First-principles data

α-AlF3(01-12) at its sixfold site, ligand transfer F* + Zn(CH3)2 → CH3* + ZnF(CH3), which hands CH3 to a top Al atom (originally bonded to 6 F), 1.92 nm² cell; RPBE//r2SCAN+rVV10 (remark: r2SCAN+rVV10 missed its lab check on barriers; a higher saddle may lie on the way; a lower path may exist; the barrier may be largely the molecule's release from another site; the saddle may be that of another motion); activation barrier (from the adsorbed state): 1.79 eV; transition-state energy (relative to the separated reactants): 1.69 eV; reverse barrier (from the adsorbed products): -0.21 eV; overall barrier (largest rise from any state to a later one, desorption included): 2.00 eV
the second intermediate in the aqueous cleavage of the Si-Ge bond of SiHF2-GeH3 (a cluster model of SiGe) by HF2⁻, 3 further explicit waters, etchant at 1 mol/L, associative path; at this point: adduct; B3LYP-D4/C-PCM; Si-Ge distance (bond to the leaving group): 2.472 Å
the reaction Al(C2H5)2(acac)* → Al(C2H5)2* + acac* on Al-terminated θ-CuAl2(001), acac: acetylacetonate; harmonic transition-state theory on rev-vdW-DF2 (remark: this method missed its lab check on barriers; the surface itself rearranges; DFT didn't follow the whole path); log10 of the forward rate constant in s⁻¹ (200 °C): 2.9; log10 of the forward rate constant in s⁻¹ (300 °C): 4.8; log10 of the forward rate constant in s⁻¹ (400 °C): 6.1; log10 of the backward rate constant in s⁻¹ (300 °C, per site at unit coverages): 8.3; log10 of the reaction probability per collision from the gas (300 °C): 0.0
benzaldehyde adsorbed on bare θ-TaN(0001), ending in Ta, coverage 1.12 per nm², intact; r2SCAN+rVV10 (remark: this method missed its lab check; the surface is metastable, as it has a lower form); adsorption energy (negative if bound): -6.20 eV